Simulation summary

GGA-PBEsol predicts that w-Al₀.₆₇Sc₀.₃₃N:La with La at 8.33% of cation sites ((0001) layer biaxially strained by -3%, one Al₂₈Sc₁₆La₄N₄₈ quasirandom cell, no configurational averaging) (remark: the same calculation in r2SCAN+rVV10 missed its lab check) has a basal-plane high-frequency permittivity ε∞,11, 3 ∥ c of 6.01 and an ion-clamped dielectric constant parallel to c of 6.13.

B2GP-PLYP-D3(BJ)//ωB97X-D3(BJ) predicts that gaseous TiS (name: titanium monosulfide) (remark: not checked against measurements; spin-contaminated) has an IP_vert of 7.04 eV, an AIE of 6.92 eV and an E(neutral) − E(anion) with both at the neutral equilibrium geometry of 1.19 eV.

ωB97X-D3(BJ) gives gaseous BMe3(OH2)⁻ (doublet, in loosely held pieces, anion of: aquatrimethylboron) (remark: the ion is at best metastable) a minimum internuclear distance r_min(B–C) of 1.638 Å and a distance between B and O of 1.541 Å.

r²SCAN predicts that the Mg–vacancy pair (V(Ti)–Mg(Ti)) in α-titanium (space group #194) (in the lowest-energy configuration along its migration path) has an on-site magnetic moment of the solute of 0.0 Bohr magnetons and a defect-induced change in total magnetic moment of 0.7 Bohr magnetons.